Relaxed structures from a DFT study of a neutral As atom on N's site in H-covered GaN(000-1)

They can include metastable forms and reference structures, such as a clean host or a free molecule. Learned potentials proposed many of the starting structures, and made any amorphous part.

A slab (AsGa60H27N62), relaxed in r2SCAN+rVV10 with the first 45 atoms held:
150
Lattice="11.0051 0 0 -5.5026 9.5307 0 0 0 27.5" pbc="T T F"
H 3.243 0.852 6
H 8.646 2.382 6
H -0.883 3.12 6
H -2.26 4.028 6
H 3.143 5.559 6
H 4.619 6.297 6
H 3.243 7.205 6
H -2.359 8.736 6
H -0.883 9.474 6
N 3.668 0 6.337
N -1.834 3.177 6.337
N 3.668 6.354 6.337
H 9.171 0 6.707
H 0.917 1.588 6.707
H 6.42 1.588 6.707
H 3.668 3.177 6.707
H 0.917 4.765 6.707
H 6.42 4.765 6.707
H -1.834 6.354 6.707
H -4.585 7.942 6.707
H 0.917 7.942 6.707
Ga 3.668 0 8.277
Ga 9.171 0 8.277
Ga 0.917 1.588 8.277
Ga 6.42 1.588 8.277
Ga -1.834 3.177 8.277
Ga 3.668 3.177 8.277
Ga 0.917 4.765 8.277
Ga 6.42 4.765 8.277
Ga -1.834 6.354 8.277
Ga 3.668 6.354 8.277
Ga -4.585 7.942 8.277
Ga 0.917 7.942 8.277
N 1.834 0 8.915
N 7.337 0 8.915
N -0.917 1.588 8.915
N 4.586 1.588 8.915
N 1.834 3.177 8.915
N 7.337 3.177 8.915
N -0.917 4.765 8.915
N 4.585 4.765 8.915
N -3.668 6.354 8.915
N 1.834 6.354 8.915
N -0.917 7.942 8.915
N 4.585 7.942 8.915
Ga 7.337 0 10.85
Ga -3.668 6.354 10.85
Ga 1.836 0.003 10.862
Ga -0.915 1.592 10.863
Ga 4.582 1.588 10.863
Ga 1.834 3.177 10.851
Ga 7.341 3.177 10.861
Ga -0.915 4.761 10.863
Ga 4.582 4.766 10.863
Ga 1.836 6.351 10.862
Ga -0.919 7.945 10.862
Ga 4.584 7.939 10.862
N 3.667 0.001 11.51
N 9.174 0.002 11.499
N 0.919 1.591 11.514
N 6.417 1.59 11.5
N -1.832 3.177 11.513
N 3.665 3.177 11.513
N 0.919 4.763 11.514
N 6.417 4.764 11.5
N -1.831 6.352 11.499
N 3.667 6.353 11.51
N -4.585 7.945 11.501
N 0.917 7.939 11.501
Ga 9.174 0.003 13.439
Ga 6.418 1.593 13.441
Ga 6.418 4.761 13.441
Ga -1.831 6.351 13.439
Ga -4.585 7.947 13.443
Ga 0.918 7.937 13.443
Ga 3.663 0.004 13.452
Ga 0.922 1.593 13.461
Ga -1.831 3.177 13.456
Ga 3.66 3.177 13.459
Ga 0.922 4.761 13.461
Ga 3.663 6.35 13.452
N 1.831 0.003 14.108
N 7.338 0.001 14.072
N -0.913 1.586 14.102
N 4.585 1.592 14.096
N 1.833 3.177 14.142
N 7.339 3.177 14.089
N -0.913 4.768 14.102
N 4.585 4.762 14.096
N -3.667 6.353 14.072
N 1.831 6.351 14.108
N -0.919 7.943 14.079
N 4.583 7.941 14.079
Ga 7.327 0.005 16.005
Ga -0.908 1.594 16.044
Ga 4.593 1.581 16.037
Ga 7.343 3.177 16.035
Ga -0.908 4.76 16.044
Ga 4.593 4.773 16.037
Ga 7.327 6.349 16.005
Ga 4.585 7.927 16.015
Ga -0.918 7.957 16.015
Ga 1.824 3.177 16.105
Ga 1.832 6.356 16.059
Ga -3.671 9.529 16.059
N 3.674 0.003 16.68
N 6.426 1.584 16.67
N -1.822 3.177 16.679
N 3.681 3.177 16.722
N 6.426 4.77 16.67
N -1.839 6.364 16.665
N 3.674 6.351 16.68
N 6.409 7.923 16.661
N 0.906 7.962 16.661
N 3.663 9.521 16.664
N 0.91 1.583 16.752
N 0.91 4.771 16.752
Ga 3.593 0 18.635
Ga 6.498 1.654 18.624
Ga 3.804 3.177 18.641
Ga 9.104 3.177 18.63
Ga 6.498 4.7 18.624
Ga -1.869 6.395 18.577
Ga 3.593 6.354 18.635
Ga -4.565 7.938 18.61
Ga 0.937 7.947 18.61
Ga 3.633 9.49 18.577
Ga 0.872 1.344 18.714
Ga 0.873 5.01 18.713
N 7.331 0.015 19.219
N 4.658 1.538 19.212
N 10.011 1.54 19.216
N -0.994 4.814 19.216
N 4.658 4.816 19.212
N 7.331 6.339 19.219
N 4.586 7.933 19.207
N -0.917 7.951 19.207
N 7.351 3.177 19.273
N 1.846 6.478 19.282
N -3.656 9.406 19.282
As 1.798 3.177 19.861
H 7.35 0.002 20.237
H 9.99 1.541 20.235
H 4.641 1.56 20.231
H -1.015 4.813 20.235
H 4.641 4.794 20.231
H -3.655 6.352 20.237
H -0.919 7.93 20.226
H 4.584 7.955 20.226
H 2.136 3.178 21.314

A slab (AsGa60H27N62), relaxed in r2SCAN+rVV10 with the first 45 atoms held:
150
Lattice="11.0051 0 0 -5.5026 9.5307 0 0 0 27.5" pbc="T T F"
H 3.243 0.852 6
H 8.646 2.382 6
H -0.883 3.12 6
H -2.26 4.028 6
H 3.143 5.559 6
H 4.619 6.297 6
H 3.243 7.205 6
H -2.359 8.736 6
H -0.883 9.474 6
N 3.668 0 6.337
N -1.834 3.177 6.337
N 3.668 6.354 6.337
H 9.171 0 6.707
H 0.917 1.588 6.707
H 6.42 1.588 6.707
H 3.668 3.177 6.707
H 0.917 4.765 6.707
H 6.42 4.765 6.707
H -1.834 6.354 6.707
H -4.585 7.942 6.707
H 0.917 7.942 6.707
Ga 3.668 0 8.277
Ga 9.171 0 8.277
Ga 0.917 1.588 8.277
Ga 6.42 1.588 8.277
Ga -1.834 3.177 8.277
Ga 3.668 3.177 8.277
Ga 0.917 4.765 8.277
Ga 6.42 4.765 8.277
Ga -1.834 6.354 8.277
Ga 3.668 6.354 8.277
Ga -4.585 7.942 8.277
Ga 0.917 7.942 8.277
N 1.834 0 8.915
N 7.337 0 8.915
N -0.917 1.588 8.915
N 4.586 1.588 8.915
N 1.834 3.177 8.915
N 7.337 3.177 8.915
N -0.917 4.765 8.915
N 4.585 4.765 8.915
N -3.668 6.354 8.915
N 1.834 6.354 8.915
N -0.917 7.942 8.915
N 4.585 7.942 8.915
Ga 1.837 0 10.862
Ga 7.337 0 10.851
Ga -0.917 1.59 10.862
Ga 4.583 1.585 10.862
Ga 1.834 3.175 10.85
Ga 7.339 3.177 10.862
Ga -0.918 4.763 10.863
Ga 4.584 4.768 10.863
Ga -3.668 6.355 10.85
Ga 1.837 6.354 10.862
Ga -0.92 7.945 10.862
Ga 4.586 7.941 10.862
N 3.666 0 11.515
N 9.174 0 11.505
N 0.918 1.586 11.509
N 6.417 1.59 11.503
N -1.833 3.175 11.508
N 3.669 3.176 11.505
N 0.918 4.765 11.503
N 6.42 4.766 11.503
N -1.834 6.355 11.505
N 3.669 6.356 11.508
N -4.585 7.945 11.509
N 0.915 7.941 11.503
Ga 9.176 0 13.448
Ga 6.418 1.589 13.445
Ga 3.666 3.173 13.448
Ga 0.918 4.765 13.445
Ga 6.421 4.766 13.445
Ga -1.837 6.358 13.448
Ga 0.916 7.942 13.445
Ga 3.663 0 13.458
Ga 0.92 1.584 13.452
Ga -1.834 3.175 13.45
Ga 3.668 6.355 13.45
Ga -4.583 7.947 13.453
N 1.834 0 14.126
N 7.34 0 14.081
N -0.912 1.588 14.1
N 4.583 1.585 14.1
N 1.832 3.173 14.099
N 7.336 3.177 14.087
N -0.919 4.769 14.082
N 4.584 4.762 14.082
N -3.671 6.358 14.099
N 1.834 6.354 14.087
N -0.919 7.946 14.1
N 4.59 7.943 14.1
Ga 7.331 0 16.018
Ga -0.911 1.597 16.043
Ga 4.59 1.579 16.043
Ga 1.823 3.176 16.042
Ga 7.336 3.177 16.033
Ga -0.914 4.761 16.019
Ga 4.589 4.77 16.019
Ga 1.834 6.354 16.033
Ga 7.326 6.355 16.042
Ga 4.592 7.934 16.043
Ga -0.912 7.952 16.043
Ga 1.834 0 16.079
N 3.668 0 16.735
N 9.171 0 16.674
N 0.917 1.589 16.735
N 6.423 1.58 16.671
N -1.829 3.183 16.671
N 3.668 3.176 16.674
N 0.909 4.764 16.671
N 6.411 4.767 16.671
N 3.674 6.347 16.671
N -1.835 6.354 16.674
N -4.585 7.942 16.735
N 0.92 7.95 16.671
Ga 9.168 0 18.59
Ga 6.491 1.657 18.626
Ga 3.669 3.179 18.59
Ga 9.075 3.204 18.626
Ga 6.444 4.669 18.626
Ga 0.941 4.862 18.626
Ga 3.573 6.326 18.626
Ga -1.833 6.352 18.59
Ga 0.989 7.873 18.626
Ga 3.692 0 18.69
Ga 0.905 1.609 18.69
Ga 6.408 7.921 18.691
N 7.338 0 19.213
N 4.645 1.624 19.203
N 10.027 1.622 19.203
N 1.836 3.246 19.203
N -0.918 4.766 19.213
N 4.585 4.764 19.212
N 7.338 6.285 19.203
N -0.858 7.906 19.203
N 4.525 7.909 19.203
N 7.337 3.177 19.281
N 1.834 6.354 19.281
As 1.834 0 20.169
H 7.354 0 20.232
H 4.625 1.639 20.222
H 10.024 1.598 20.222
H 1.858 3.237 20.223
H -0.926 4.78 20.232
H 4.577 4.75 20.232
H 7.361 6.294 20.223
H -0.878 7.892 20.222
H 4.521 7.933 20.222

A slab (AsGa60H27N62), relaxed in r2SCAN+rVV10 with the first 45 atoms held:
150
Lattice="11.0051 0 0 -5.5026 9.5307 0 0 0 27.5" pbc="T T F"
H 3.243 0.852 6
H 8.646 2.382 6
H -0.883 3.12 6
H -2.26 4.028 6
H 3.143 5.559 6
H 4.619 6.297 6
H 3.243 7.205 6
H -2.359 8.736 6
H -0.883 9.474 6
N 3.668 0 6.337
N -1.834 3.177 6.337
N 3.668 6.354 6.337
H 9.171 0 6.707
H 0.917 1.588 6.707
H 6.42 1.588 6.707
H 3.668 3.177 6.707
H 0.917 4.765 6.707
H 6.42 4.765 6.707
H -1.834 6.354 6.707
H -4.585 7.942 6.707
H 0.917 7.942 6.707
Ga 3.668 0 8.277
Ga 9.171 0 8.277
Ga 0.917 1.588 8.277
Ga 6.42 1.588 8.277
Ga -1.834 3.177 8.277
Ga 3.668 3.177 8.277
Ga 0.917 4.765 8.277
Ga 6.42 4.765 8.277
Ga -1.834 6.354 8.277
Ga 3.668 6.354 8.277
Ga -4.585 7.942 8.277
Ga 0.917 7.942 8.277
N 1.834 0 8.915
N 7.337 0 8.915
N -0.917 1.588 8.915
N 4.586 1.588 8.915
N 1.834 3.177 8.915
N 7.337 3.177 8.915
N -0.917 4.765 8.915
N 4.585 4.765 8.915
N -3.668 6.354 8.915
N 1.834 6.354 8.915
N -0.917 7.942 8.915
N 4.585 7.942 8.915
Ga 7.334 0.001 10.849
Ga -3.666 6.352 10.849
Ga 1.835 0.003 10.869
Ga -0.915 1.591 10.869
Ga 4.588 1.586 10.859
Ga 1.833 3.174 10.856
Ga 7.336 3.176 10.861
Ga -0.92 4.766 10.859
Ga 4.585 4.771 10.861
Ga 1.839 6.357 10.861
Ga -0.918 7.942 10.861
Ga 4.583 7.937 10.859
N 3.673 0 11.505
N 0.917 1.588 11.531
N 6.419 1.589 11.512
N -1.838 3.182 11.502
N 3.676 3.177 11.497
N 0.915 4.772 11.496
N 6.42 4.765 11.506
N -1.833 6.354 11.51
N 3.669 6.354 11.517
N 0.916 7.941 11.506
N 6.417 7.939 11.499
N 3.666 9.525 11.497
Ga 3.688 3.181 13.434
Ga 9.154 3.19 13.439
Ga 0.915 4.786 13.434
Ga 6.421 4.764 13.448
Ga 0.917 7.941 13.448
Ga 6.417 7.927 13.438
Ga -1.82 9.525 13.443
Ga 3.655 9.516 13.434
Ga 0.918 1.587 13.492
Ga 6.415 1.589 13.458
Ga -1.832 6.35 13.456
Ga 3.67 6.359 13.463
N 4.576 1.588 14.112
N 10.05 1.587 14.062
N 1.855 3.21 14.06
N 7.327 3.177 14.108
N -0.913 4.759 14.104
N 4.591 4.771 14.103
N -3.665 6.347 14.104
N 1.838 6.362 14.108
N -0.913 7.935 14.106
N 4.592 7.95 14.112
N -3.651 9.5 14.076
N 1.827 9.529 14.102
Ga 9.864 1.596 15.98
Ga 1.94 3.375 15.979
Ga 4.624 4.812 16.05
Ga -3.561 9.344 16.005
Ga 1.775 9.52 16.049
Ga 4.565 1.576 16.063
Ga 7.283 3.185 16.063
Ga -0.9 4.737 16.052
Ga 7.346 6.308 16.052
Ga 1.853 6.404 16.063
Ga -0.882 7.912 16.053
Ga 4.607 7.953 16.063
N 6.394 1.581 16.702
N 3.732 3.228 16.716
N 9.099 3.207 16.713
N 0.927 4.843 16.713
N 6.417 4.77 16.72
N -1.822 6.332 16.695
N 3.688 6.372 16.702
N 0.914 7.947 16.72
N 6.436 7.861 16.735
N -1.772 9.476 16.735
N 3.592 9.501 16.716
As 0.908 1.606 16.958
Ga 9.175 0.015 18.639
Ga 3.653 3.18 18.639
Ga -1.822 6.332 18.611
Ga 6.445 1.644 18.659
Ga 9.098 3.151 18.68
Ga 6.463 4.687 18.674
Ga 0.976 4.815 18.68
Ga 3.607 6.359 18.659
Ga 0.963 7.865 18.674
Ga -4.521 8.002 18.701
Ga -1.918 9.505 18.701
N 4.573 1.579 19.24
N -0.902 4.738 19.234
N -0.904 7.917 19.25
N 4.6 7.949 19.24
Ga 0.969 1.498 19.293
N 7.332 3.157 19.312
N 4.594 4.77 19.25
N -3.653 6.329 19.25
N 1.854 6.348 19.312
N 1.826 9.526 19.251
N 10.014 1.576 19.496
N 1.882 3.235 19.496
N -3.604 9.419 19.56
H 7.334 0.004 20.27
H 4.564 1.602 20.26
H -0.91 4.753 20.253
H 4.584 4.769 20.27
H -3.615 6.335 20.269
H -0.928 7.887 20.269
H 4.584 7.967 20.26
H 9.67 1.576 20.458
H 2.054 3.533 20.458

A slab (AsGa60H27N62), relaxed in r2SCAN+rVV10 with the first 45 atoms held:
150
Lattice="11.0051 0 0 -5.5026 9.5307 0 0 0 27.5" pbc="T T F"
H 3.243 0.852 6
H 8.646 2.382 6
H -0.883 3.12 6
H -2.26 4.028 6
H 3.143 5.559 6
H 4.619 6.297 6
H 3.243 7.205 6
H -2.359 8.736 6
H -0.883 9.474 6
N 3.668 0 6.337
N -1.834 3.177 6.337
N 3.668 6.354 6.337
H 9.171 0 6.707
H 0.917 1.588 6.707
H 6.42 1.588 6.707
H 3.668 3.177 6.707
H 0.917 4.765 6.707
H 6.42 4.765 6.707
H -1.834 6.354 6.707
H -4.585 7.942 6.707
H 0.917 7.942 6.707
Ga 3.668 0 8.277
Ga 9.171 0 8.277
Ga 0.917 1.588 8.277
Ga 6.42 1.588 8.277
Ga -1.834 3.177 8.277
Ga 3.668 3.177 8.277
Ga 0.917 4.765 8.277
Ga 6.42 4.765 8.277
Ga -1.834 6.354 8.277
Ga 3.668 6.354 8.277
Ga -4.585 7.942 8.277
Ga 0.917 7.942 8.277
N 1.834 0 8.915
N 7.337 0 8.915
N -0.917 1.588 8.915
N 4.586 1.588 8.915
N 1.834 3.177 8.915
N 7.337 3.177 8.915
N -0.917 4.765 8.915
N 4.585 4.765 8.915
N -3.668 6.354 8.915
N 1.834 6.354 8.915
N -0.917 7.942 8.915
N 4.585 7.942 8.915
Ga -3.668 6.356 10.849
Ga 1.834 9.528 10.849
Ga 4.582 1.589 10.87
Ga 10.084 1.592 10.861
Ga 1.838 3.177 10.857
Ga 7.342 3.177 10.859
Ga -0.921 4.762 10.861
Ga 4.582 4.765 10.87
Ga 1.836 6.356 10.859
Ga -0.916 7.943 10.861
Ga 4.586 7.941 10.861
Ga -3.667 9.529 10.859
N 9.172 0 11.501
N 0.914 1.583 11.499
N 6.424 1.589 11.5
N 3.669 3.177 11.533
N 9.17 3.177 11.515
N 0.914 4.771 11.499
N 6.424 4.765 11.5
N -1.833 6.354 11.501
N 3.666 6.358 11.505
N -4.585 7.944 11.51
N 0.917 7.94 11.51
N -1.837 9.527 11.505
Ga 9.171 0 13.441
Ga 0.906 1.576 13.438
Ga 6.436 1.585 13.439
Ga 0.906 4.778 13.438
Ga 6.436 4.768 13.439
Ga -1.834 6.354 13.441
Ga 3.663 6.37 13.444
Ga -1.84 9.515 13.444
Ga 3.668 3.177 13.495
Ga 9.162 3.177 13.461
Ga 0.922 7.934 13.455
Ga -4.581 7.95 13.455
N 1.838 0.008 14.116
N 4.603 1.558 14.075
N 10.078 1.586 14.098
N 1.799 3.177 14.073
N 7.327 3.177 14.116
N -0.927 4.768 14.098
N 4.603 4.796 14.075
N 1.838 6.346 14.116
N -3.662 6.362 14.097
N -0.913 7.932 14.098
N 4.589 7.952 14.098
N 1.841 9.523 14.097
Ga 4.704 1.384 15.998
Ga 10.041 1.587 16.043
Ga 1.597 3.177 15.996
Ga -0.964 4.767 16.043
Ga 4.704 4.971 15.998
Ga -3.643 6.394 16.042
Ga -0.894 7.9 16.043
Ga 4.608 7.984 16.043
Ga 1.859 9.49 16.042
Ga 1.846 0.021 16.076
Ga 7.313 3.177 16.076
Ga 1.846 6.333 16.076
N 9.171 0 16.709
N 6.483 1.527 16.721
N 0.833 1.565 16.721
N 9.157 3.177 16.695
N 0.833 4.789 16.721
N 6.483 4.827 16.721
N -1.834 6.354 16.709
N 3.69 6.439 16.721
N 0.924 7.93 16.696
N -4.578 7.955 16.696
N -1.813 9.445 16.721
As 3.668 3.177 16.952
Ga 9.171 0 18.621
Ga 9.08 3.177 18.648
Ga -1.834 6.354 18.621
Ga 0.963 7.864 18.648
Ga -4.54 8.021 18.649
Ga 3.611 0.007 18.686
Ga 0.951 1.543 18.686
Ga 6.443 1.641 18.686
Ga 6.443 4.713 18.686
Ga 0.952 4.811 18.686
Ga 3.611 6.347 18.686
N 10.075 1.596 19.249
N -0.93 4.758 19.249
N -3.668 6.369 19.25
N -0.904 7.934 19.249
N 4.598 7.95 19.249
N 1.835 9.516 19.25
N 1.842 0.013 19.288
Ga 3.668 3.177 19.264
N 7.322 3.177 19.288
N 1.842 6.341 19.287
N 4.633 1.506 19.498
N 1.739 3.177 19.498
N 4.633 4.848 19.498
H 10.044 1.587 20.268
H -0.961 4.766 20.268
H -3.645 6.391 20.269
H -0.896 7.904 20.268
H 4.606 7.981 20.268
H 1.857 9.493 20.269
H 4.782 1.248 20.474
H 1.441 3.177 20.474
H 4.782 5.106 20.474

A slab (AsGa60H27N62), relaxed in r2SCAN+rVV10 with the first 45 atoms held:
150
Lattice="11.0051 0 0 -5.5026 9.5307 0 0 0 27.5" pbc="T T F"
H 3.243 0.852 6
H 8.646 2.382 6
H -0.883 3.12 6
H -2.26 4.028 6
H 3.143 5.559 6
H 4.619 6.297 6
H 3.243 7.205 6
H -2.359 8.736 6
H -0.883 9.474 6
N 3.668 0 6.337
N -1.834 3.177 6.337
N 3.668 6.354 6.337
H 9.171 0 6.707
H 0.917 1.588 6.707
H 6.42 1.588 6.707
H 3.668 3.177 6.707
H 0.917 4.765 6.707
H 6.42 4.765 6.707
H -1.834 6.354 6.707
H -4.585 7.942 6.707
H 0.917 7.942 6.707
Ga 3.668 0 8.277
Ga 9.171 0 8.277
Ga 0.917 1.588 8.277
Ga 6.42 1.588 8.277
Ga -1.834 3.177 8.277
Ga 3.668 3.177 8.277
Ga 0.917 4.765 8.277
Ga 6.42 4.765 8.277
Ga -1.834 6.354 8.277
Ga 3.668 6.354 8.277
Ga -4.585 7.942 8.277
Ga 0.917 7.942 8.277
N 1.834 0 8.915
N 7.337 0 8.915
N -0.917 1.588 8.915
N 4.586 1.588 8.915
N 1.834 3.177 8.915
N 7.337 3.177 8.915
N -0.917 4.765 8.915
N 4.585 4.765 8.915
N -3.668 6.354 8.915
N 1.834 6.354 8.915
N -0.917 7.942 8.915
N 4.585 7.942 8.915
Ga 7.336 0 10.853
Ga 4.602 1.57 10.852
Ga 10.065 1.583 10.852
Ga 1.834 3.177 10.881
Ga 7.344 3.177 10.871
Ga -0.941 4.77 10.852
Ga 4.602 4.784 10.852
Ga -3.669 6.354 10.853
Ga 1.842 6.377 10.852
Ga -0.921 7.95 10.872
Ga 4.582 7.935 10.872
Ga -3.661 9.508 10.852
N 3.665 0.006 11.531
N 0.893 1.546 11.457
N 6.432 1.589 11.523
N -1.828 3.177 11.53
N 3.718 3.177 11.456
N 0.893 4.808 11.457
N 6.432 4.765 11.523
N 3.665 6.348 11.531
N -1.84 6.364 11.521
N 6.414 7.932 11.522
N 0.911 7.952 11.522
N 3.662 9.52 11.521
Ga 0.785 1.355 13.378
Ga 3.939 3.177 13.376
Ga 0.785 4.999 13.378
Ga 3.655 0.021 13.486
Ga 6.478 1.58 13.476
Ga -1.813 3.177 13.484
Ga 6.478 4.774 13.476
Ga 3.655 6.333 13.486
Ga -1.871 6.4 13.473
Ga 6.4 7.889 13.475
Ga 0.897 7.995 13.475
Ga 3.631 9.485 13.472
N 7.337 0 14.141
N 10.019 1.532 14.133
N 4.668 1.558 14.137
N 7.36 3.177 14.135
N -0.986 4.822 14.134
N 4.668 4.796 14.137
N -3.668 6.354 14.141
N 1.82 6.441 14.143
N 4.574 7.922 14.129
N -0.929 7.962 14.129
N -3.683 9.444 14.143
As 1.837 3.177 14.179
Ga 1.818 0.005 16.106
Ga -0.902 1.586 16.086
Ga 4.592 1.596 16.093
Ga 7.347 3.177 16.092
Ga -0.902 4.768 16.086
Ga 4.592 4.758 16.093
Ga 1.818 6.349 16.106
Ga 7.326 6.355 16.082
Ga 4.585 7.923 16.077
Ga -0.918 7.961 16.077
Ga 1.824 9.53 16.082
Ga 1.82 3.177 16.436
N 3.666 0.013 16.736
N 6.424 1.584 16.739
N -1.813 3.177 16.73
N 6.424 4.77 16.739
N 3.666 6.341 16.736
N -1.836 6.362 16.733
N 6.41 7.932 16.742
N 0.908 7.953 16.742
N 3.666 9.522 16.733
N 0.881 1.546 16.868
N 3.72 3.177 16.87
N 0.881 4.808 16.868
Ga -1.832 6.356 18.648
Ga 3.671 9.529 18.648
Ga 3.596 0 18.701
Ga 6.466 1.653 18.694
Ga 9.103 3.177 18.691
Ga 6.466 4.701 18.694
Ga 3.596 6.354 18.701
Ga 0.961 7.882 18.698
Ga -4.542 8.003 18.698
Ga 0.942 1.487 18.815
Ga 3.713 3.177 18.781
Ga 0.942 4.867 18.815
N 7.341 0.002 19.276
N 4.61 1.559 19.333
N 10.067 1.587 19.328
N 7.344 3.177 19.33
N -0.938 4.767 19.328
N 4.61 4.795 19.333
N -3.664 6.352 19.276
N -0.909 7.942 19.273
N 4.593 7.943 19.273
N 1.837 3.177 19.354
N 1.856 6.388 19.394
N -3.647 9.497 19.394
H 9.976 1.577 20.343
H -1.029 4.777 20.343
H -3.643 6.356 20.295
H -0.926 7.927 20.292
H 4.577 7.958 20.292
H 1.859 9.529 20.295
H 4.635 1.512 20.351
H 1.848 3.177 20.375
H 4.635 4.841 20.351

A slab (AsGa60H27N62), relaxed in r2SCAN+rVV10 with the first 45 atoms held:
150
Lattice="11.0051 0 0 -5.5026 9.5307 0 0 0 27.5" pbc="T T F"
H 3.243 0.852 6
H 8.646 2.382 6
H -0.883 3.12 6
H -2.26 4.028 6
H 3.143 5.559 6
H 4.619 6.297 6
H 3.243 7.205 6
H -2.359 8.736 6
H -0.883 9.474 6
N 3.668 0 6.337
N -1.834 3.177 6.337
N 3.668 6.354 6.337
H 9.171 0 6.707
H 0.917 1.588 6.707
H 6.42 1.588 6.707
H 3.668 3.177 6.707
H 0.917 4.765 6.707
H 6.42 4.765 6.707
H -1.834 6.354 6.707
H -4.585 7.942 6.707
H 0.917 7.942 6.707
Ga 3.668 0 8.277
Ga 9.171 0 8.277
Ga 0.917 1.588 8.277
Ga 6.42 1.588 8.277
Ga -1.834 3.177 8.277
Ga 3.668 3.177 8.277
Ga 0.917 4.765 8.277
Ga 6.42 4.765 8.277
Ga -1.834 6.354 8.277
Ga 3.668 6.354 8.277
Ga -4.585 7.942 8.277
Ga 0.917 7.942 8.277
N 1.834 0 8.915
N 7.337 0 8.915
N -0.917 1.588 8.915
N 4.586 1.588 8.915
N 1.834 3.177 8.915
N 7.337 3.177 8.915
N -0.917 4.765 8.915
N 4.585 4.765 8.915
N -3.668 6.354 8.915
N 1.834 6.354 8.915
N -0.917 7.942 8.915
N 4.585 7.942 8.915
Ga 1.838 3.198 10.841
Ga 7.34 6.333 10.841
Ga 1.836 0 10.895
Ga 7.342 0 10.858
Ga 4.6 1.6 10.853
Ga 10.066 1.598 10.853
Ga 7.339 3.177 10.864
Ga -0.921 4.768 10.871
Ga 4.581 4.763 10.871
Ga 1.837 6.354 10.864
Ga -0.902 7.931 10.853
Ga 4.563 7.933 10.853
N 3.713 0 11.468
N 9.179 0 11.522
N 0.894 1.626 11.462
N 6.431 1.59 11.52
N -1.841 3.187 11.526
N 3.666 3.171 11.522
N 0.911 4.777 11.52
N 6.413 4.754 11.52
N 3.662 6.344 11.526
N -1.837 6.36 11.522
N 0.928 7.941 11.52
N 6.396 7.905 11.462
Ga 3.92 0 13.388
Ga 0.792 1.806 13.382
Ga 6.294 7.724 13.382
Ga 9.194 0 13.475
Ga 6.477 1.599 13.472
Ga 3.657 3.157 13.476
Ga 9.133 3.221 13.477
Ga 6.4 4.71 13.472
Ga 0.898 4.82 13.472
Ga 3.63 6.31 13.477
Ga -1.846 6.374 13.476
Ga 0.974 7.932 13.472
N 7.361 0 14.124
N 4.667 1.621 14.133
N 10.02 1.642 14.132
N 7.336 3.177 14.145
N 1.821 3.263 14.131
N 4.573 4.744 14.126
N -0.929 4.787 14.126
N 7.324 6.267 14.131
N 1.834 6.354 14.145
N -0.836 7.91 14.133
N 4.518 7.888 14.132
As 1.833 0 14.243
Ga 7.34 0 16.071
Ga -0.899 1.609 16.085
Ga 4.595 1.563 16.085
Ga 1.807 3.172 16.084
Ga 7.336 3.177 16.093
Ga -0.918 4.768 16.072
Ga 4.584 4.762 16.072
Ga 1.834 6.354 16.093
Ga 7.31 6.358 16.084
Ga 4.603 7.921 16.085
Ga -0.907 7.968 16.085
Ga 1.834 0 16.527
N 9.188 0 16.728
N 6.427 1.58 16.735
N -1.831 3.187 16.735
N 3.66 3.162 16.728
N 0.907 4.768 16.735
N 6.409 4.763 16.735
N 3.672 6.343 16.735
N -1.843 6.369 16.728
N 0.925 7.951 16.735
N 3.75 0 16.876
N 0.876 1.66 16.876
N 6.379 7.871 16.876
Ga 9.173 0 18.647
Ga 3.667 3.175 18.647
Ga -1.835 6.356 18.647
Ga 6.464 1.656 18.687
Ga 9.091 3.182 18.687
Ga 6.456 4.693 18.687
Ga 0.953 4.837 18.687
Ga 3.588 6.349 18.687
Ga 0.962 7.875 18.687
Ga 3.652 0 18.822
Ga 0.925 1.575 18.823
Ga -4.577 7.956 18.823
N 1.834 0 19.304
N 7.334 0 19.269
N 4.607 1.616 19.335
N 10.053 1.593 19.335
N 1.848 3.209 19.336
N 7.337 3.177 19.337
N -0.916 4.763 19.269
N 4.587 4.768 19.269
N 7.35 6.321 19.336
N 1.834 6.354 19.336
N -0.896 7.914 19.335
N 4.551 7.938 19.335
H 7.355 0 20.289
H 9.954 1.58 20.35
H 4.645 1.709 20.35
H 4.576 4.75 20.288
H -0.926 4.781 20.288
H -0.857 7.822 20.35
H 4.451 7.951 20.35
H 1.908 3.289 20.35
H -3.594 6.242 20.35
